DFT results

Calculations on the (001) facet of monoclinic Ti8S3 (space group #12) (terminated by 2 Ti (out of Ti2S), with S beneath) with DFT-r2SCAN yield a work function φ of 3.6 eV. Calculations on the (10-10) facet of trigonal LaScRh2Ga2 (space group #164) (RhGa-terminated, with RhGa beneath) with DFT-r2SCAN yield a work function φ of 4.4 eV. Calculations on the (11-20) facet of hexagonal Sc6CoAl2 (space group #189) (Sc-terminated, with 2 Sc beneath) with DFT-r2SCAN yield a work function φ of 3.4 eV. With DFT-r2SCAN, we obtain for the (101) facet of tetragonal Fe4AlSi3 (space group #123) (terminated by 2 Fe, with 2 Si beneath) a work function φ of 4.2 eV. Calculations on the (010) facet of monoclinic Cu2CdSnTe3S (space group #8) (Cu-terminated, with 2 Te beneath) with r2SCAN+rVV10 yield a work function φ of 5.4 eV. With DFT-r2SCAN, we obtain for the (0001) facet of rhombohedral Sr2Pd3Ge (space group #166) (Ge-terminated, with Sr beneath) a work function φ of 2.6 eV. With r2SCAN+rVV10, we obtain for the (111) facet of cubic Ag3TaTe4 (space group #215) (terminated by 3 Ag, with 4 Te beneath) a work function φ of 5.8 eV. Calculations on the (100) facet of tetragonal Y5PdAl4 (space group #123) (terminated by 5 Y, with PdAl4 beneath) with DFT-r2SCAN yield a work function φ of 3.4 eV.